Simulation summary

Compound	Symmetry	Theory	Result
Pd₃Se₈	#148	r2SCAN	plasma frequency ωp 2.85 eV; Fermi velocity vF (rms) 3.34 ×10⁵ m/s; electrical resistivity times electron MFP 23.4 ×10⁻¹⁶ Ω m²; ωp,min 2.76 eV; largest principal plasma frequency 2.89 eV; ρ0λ along the best axis 22.7 ×10⁻¹⁶ Ω m²
Pd₂In₂O₇	#227	r2SCAN	electron DOS mass mde 12 m_e; effective density of states at the conduction band edge at room temperature 1e+21 cm⁻³; CB1–CB2 separation 0.00 eV; hole mass 2.4 m_e; mh* (DOS) 4.8 m_e; valence-band effective DOS at room temperature 2.6e+20 cm⁻³